Calculated properties

Crystal & Symmetry & Case & Functional & Calculated minimum direct energy gap [eV] & Energy difference ΔE with respect to the unstrained lattice [meV/atom] & Mean in-plane normal stress in the tension-positive convention [GPa] \\
\hline
Ba$_{2}$SrPbPt$_{2}$O$_{6}$ & Cm & +1.6% biaxial strain in the (010) plane, other dimensions held & HSE06 & 2.153 & 5.026 & 2.875 \\